First-principles data

Q: What does r2SCAN give for TiCr₅ (space group C2/m) ((010) in-plane biaxial strain of -2.4%)?
A: The lowest zone-center optical phonon frequency (negative if imaginary) is 226.9 cm⁻¹.

Task: estimate the HSE06 result for TaVNi₆ (space group Cmmm) (+3% axial strain in the [100] direction).
Answer: N(E) within ~0.2 eV of EF 0.321 states/eV per atom, E_strain 9.022 meV per atom and uniaxial stress (tension positive) 8.413 GPa

Q: What does PBEsol give for Tl2GaAl2N5 (space group I-4m2)?
A: The G_Hill is 70.52 GPa, the E_Hill is 183.8 GPa, the second-order elastic constant C11 is 276.3 GPa, the second-order elastic constant C12 is 64.72 GPa, the second-order elastic constant C13 is 128.9 GPa and the second-order elastic constant C33 is 203.7 GPa.

Task: estimate the r2SCAN result for Hf₃VSi₄ (space group Pmmm).
Answer: N(E) within ~0.2 eV of EF 0.495 states/eV per atom

Q: What does HSE06+D3(BJ) give for ReMo2S3Se2Te (space group Cm)?
A: The formation energy from the elements is -0.62 eV per atom.

Task: estimate the r2SCAN result for Rb₂PbSb₂ (space group Ibam).
Answer: mass density 4.550 g/cm^3, mean nearest-neighbour distance 3.268 angstrom, unit-cell parameter a 7.852 angstrom, lattice parameter b 15.07 angstrom, c-axis length 7.671 angstrom and average distance from the Rb site to its 8 nearest neighbors 3.911 angstrom

Task: estimate the PET-OMAD-S (machine-learned potential) result for Zn₃S₂Se (space group Pmn2₁).
Answer: formation energy from the elements -0.77 eV per atom

Task: estimate the LDA result for Cd2Hg2ZnS5 (space group Cm).
Answer: hole eff. mass (directional harmonic avg.) 0.190 m_e

Task: estimate the r2SCAN result for CaRhSn (space group P4/nmm).
Answer: lowest zone-center optical phonon frequency (negative if imaginary) 93.44 cm⁻¹

Task: estimate the MACE-MPA-0 (machine-learned potential) result for CeIrCoO₆ (space group P312) (remark: without LO-TO splitting).
Answer: highest-frequency Γ mode without LO–TO splitting 641 cm⁻¹

Q: What does PBEsol give for LaSc₂NO₂ (space group P3̄m1)?
A: The N(E) within ~0.2 eV of EF is 0.225 states/eV per atom, the G_Hill is 120.9 GPa, the E_Hill is 295.3 GPa, the second-order elastic constant C11 is 334.3 GPa, the second-order elastic constant C12 is 88.17 GPa and the second-order elastic constant C13 is 108.5 GPa.

Q: What does HSE06 give for CaBi (space group P63/mmc) (+1.6% biaxial strain in the (0001) plane, other dimensions held)?
A: The mean in-plane normal stress in the tension-positive convention is 1.359 GPa.